First-principles data

4H-SiC, complex formed by a Si-on-C antisite and Al incorporated on the Si sublattice (SiC–AlSi), on the quasi-cubic site of C and the quasi-cubic site of Si, net spin 1 μB at charge 0 and 0 μB at charge -1 by HISS (remark: the pair isn't bound at some charges; such values missed their lab check) => Franck–Condon relaxation energy in charge state 0 after a vertical transition from charge state -1 0.46 eV, dimensionless Huang–Rhys coupling constant S for the defect relaxing in charge state 0 from its charge -1 geometry 7.8, 1D effective phonon energy ħΩ, charge 0, 0/-1 CCD 52 meV, Franck–Condon relaxation energy in charge state -1 after a vertical transition from charge state 0 0.50 eV, dimensionless Huang–Rhys coupling constant S for the defect relaxing in charge state -1 from its charge 0 geometry 7.6, 1D effective phonon energy ħΩ, charge -1, 0/-1 CCD 59 meV
monoclinic HfO2, W interstitial defect (W_i), net spin 1 μB at charge +1 and 0 μB at charge 0 by HISS (remark: the spin is unsure; such values missed their lab check) => Franck–Condon relaxation energy in charge state +1 after a vertical transition from charge state 0 0.94 eV, dimensionless Huang–Rhys coupling constant S for the defect relaxing in charge state +1 from its charge 0 geometry 28, 1D effective phonon energy ħΩ, charge +1, +1/0 CCD 27 meV, Franck–Condon relaxation energy in charge state 0 after a vertical transition from charge state +1 0.85 eV, dimensionless Huang–Rhys coupling constant S for the defect relaxing in charge state 0 from its charge +1 geometry 25, 1D effective phonon energy ħΩ, charge 0, +1/0 CCD 26 meV
gallium nitride GaN, complex formed by Mg incorporated on the Ga sublattice and Be incorporated on the Ga sublattice (MgGa–BeGa), net spin 1 μB at charge -1 and 0 μB at charge -2 by DD-r²SCAN (remark: the pair isn't bound at some charges; from an extrapolated curve; such values missed their lab check) => Franck–Condon relaxation energy in charge state -1 after a vertical transition from charge state -2 0.56 eV, dimensionless Huang–Rhys coupling constant S for the defect relaxing in charge state -1 from its charge -2 geometry 12
tetragonal SrTiO3 [I4/mcm], Mg on Ti's site, net spin 1 μB at charge -1 and 0 μB at charge -2 by HSE (remark: one charge is never the lowest (negative U); depends on the cell's size; may include a distortion of the host itself; from an extrapolated curve; such values missed their lab check) => Franck–Condon relaxation energy in charge state -1 after a vertical transition from charge state -2 1.05 eV, dimensionless Huang–Rhys coupling constant S for the defect relaxing in charge state -1 from its charge -2 geometry 27